In2GaP3 in Cm / MACE-MPA-0 (machine-learned potential) / Hill shear modulus 32.53 GPa / E_Hill 84.67 GPa / ν (Hill average) 0.301 / empirically predicted hardness HV 4.912 GPa / longitudinal sound velocity vl (polycrystalline) 5.106 km/s / transverse wave speed cT in a polycrystalline solid 2.723 km/s
MnFePtCo in P4mm, uniaxially strained by -4.5% along [001] / CHGNet 0.3.0 (machine-learned potential) / mean atomic volume 13 Å³/atom
In8P3As5 in Pm / PET-OMat-S+D3(BJ) (machine-learned potential) (remark: without LO-TO splitting) / top zone-centre optical mode 314 cm-1
Li4HfCO6 in C2, under 16 GPa / r²SCAN (remark: doubtful) / lattice parameter a 9.033 Å